strontium digermanide (SrGe$_2$) in I4$_1$/amd, #141 by r²SCAN -> G 26 GPa, Young's modulus 65 GPa
lithium monoboride (LiB) in Fd-3m, #227 by r²SCAN -> G 36 GPa, Young's modulus 99 GPa
NaAsSeS in Cc, #9 by r2SCAN+rVV10 -> G 11 GPa, Young's modulus 27 GPa
GaIn$_8$Ag$_3$ in P422, #89 by r²SCAN -> G 16 GPa, Young's modulus 43 GPa
ZrNb2V2O6 in Cmcm by r2SCAN+U -> G 127 GPa, Young's modulus 312 GPa
TaNa$_2$H$_6$ in P-62m, #189 by r²SCAN -> G 30 GPa, Young's modulus 76 GPa
VFeO$_3$ in R3c, #161 by r2SCAN+U -> G 81 GPa, Young's modulus 217 GPa
Zr2AlC MAX phase in P63/mmc by r²SCAN -> G 98 GPa, Young's modulus 235 GPa
FeW$_4$B$_4$ in Immm, #71 by r²SCAN -> G 200 GPa, Young's modulus 497 GPa
cesium hydrogen sulfide (CsSH) in I4/m, #87 by r²SCAN -> G 10 GPa, Young's modulus 24 GPa
Al$_2$ZnCuDy in I4mm, #107 by PBEsol -> G 54 GPa, Young's modulus 136 GPa
AlGe$_2$Si$_2$As in P3m1, #156 by r²SCAN -> G 55 GPa, Young's modulus 135 GPa